With PET-OMAD-S (machine-learned potential), we obtain for hexagonal MgB2 (space group P6/mmm, #191) (in the unit cell of LuB2) (remark: without LO-TO splitting) a highest optical phonon frequency at Γ of 663 1/cm.

With PET-OMAD-S (machine-learned potential), we obtain for LiGaSe2 (space group I-42d) (remark: without LO-TO splitting) a highest optical phonon frequency at Γ of 352 1/cm.